DFT results

We ran Stillinger-Weber (force field) on Cd4Zn2SeS3Te2 (space group C2) ((001)-plane biaxial strain: -3%) and found that its lowest zone-centre optic mode frequency (negative when imaginary) is 76.87 1/cm.
When HfWSi (space group Pnma) is calculated with HISS, the theoretical energy band gap is 0.00 eV.
When FeNiP (space group P4/nmm) is calculated with r2SCAN, the electronic density of states near the Fermi level (within about 0.2 eV) is 0.431 states/eV per atom, the spin polarization around the Fermi energy is 20.49 % and the largest local spin magnetic moment μ_spin is 1.835 Bohr magnetons.
When W6B3C (space group Amm2) is calculated with r2SCAN, the crystal density is 16.67 g/cm³, the mean nearest-neighbour (NN) spacing is 2.287 Å, the lattice parameter a is 3.095 Å, the cell parameter along the b axis is 8.431 Å, the unit-cell edge length c is 8.760 Å and the mean first-shell distance at the W site is 2.497 Å.